| compound | space group | functional | result |
|---|---|---|---|
| ordered W0.75Mo0.25Se1.5Te0.5 | P3m1, trigonal | LDA | volume 21 Å³/atom |
| cubic RbPbI3 | Pm-3m | WC | me* 0.16 m_0 |